amorphous Ga-Zn-O with Ga:Zn = 1:5, O atom (bonded to 4 Zn; 1.92 Å from the defect) at interstitial H (charge +1; as a hydroxyl; nearest metals Zn at 2.3 Å, Zn at 2.3 Å, Zn at 2.5 Å, Zn at 2.6 Å and Zn at 2.6 Å) by r2SCAN (remark: not checked against measurements; a learned potential made the glass; without the cell's charged background, about 0.2 eV higher per unit of positive charge; with the core hole its sign may differ) → O 1s binding energy shift in the initial-state approximation, relative to the O mean in the pristine film 0.37 eV, initial-state chemical shift of the O 1s XPS binding energy from the same atom's defect-free value 0.29 eV
amorphous In-Ga-O with In:Ga = 2:1, O atom (bonded to 4 In; 3.97 Å from the defect) at interstitial H (charge +1; as a hydroxyl; nearest metals Ga at 2.5 Å, In at 2.7 Å, In at 2.8 Å, Ga at 3.1 Å and In at 3.1 Å) by r2SCAN (remark: not checked against measurements; a learned potential made the glass; includes a lasting rearrangement of the glass; without the cell's charged background, about 0.2 eV higher per unit of positive charge; with the core hole its sign may differ) → O 1s binding energy shift in the initial-state approximation, relative to the O mean in the pristine film -0.42 eV, initial-state chemical shift of the O 1s XPS binding energy from the same atom's defect-free value 0.15 eV
amorphous In-Ga oxide (In:Ga = 3:1), O atom (bonded to 3 In and 1 Ga; 3.58 Å from the defect) at an O vacancy (charge +2; the missing O was bonded to 4 In; nearest metals In at 2.1 Å, In at 2.2 Å, In at 2.4 Å, In at 2.6 Å and In at 3.5 Å) by r2SCAN (remark: not checked against measurements; a learned potential made the glass; the structure isn't a minimum in HSE06; without the cell's charged background, about 0.2 eV higher per unit of positive charge; with the core hole its sign may differ) → O 1s binding energy shift in the initial-state approximation, relative to the O mean in the pristine film 0.36 eV, initial-state chemical shift of the O 1s XPS binding energy from the same atom's defect-free value 0.13 eV
amorphous In-Ga-Zn oxide (In:Ga:Zn = 1:3:2), O atom (neighbours Zn at 1.99 Å (which has 4 O), Zn at 2.03 Å (4 O), In at 2.11 Å (5 O), In at 2.12 Å (5 O); 2.42 Å from the defect) at interstitial H (charge -1; as H on metal; nearest metals Zn at 1.8 Å, In at 2.0 Å, Zn at 2.6 Å, Ga at 2.8 Å and Ga at 2.9 Å) by r2SCAN (remark: not checked against measurements; a learned potential made the glass; usually not the lowest form at this charge; without the cell's charged background, about 0.2 eV higher per unit of positive charge; with the core hole its sign may differ) → O 1s binding energy shift in the initial-state approximation, relative to the O mean in the pristine film -0.54 eV, initial-state chemical shift of the O 1s XPS binding energy from the same atom's defect-free value -0.71 eV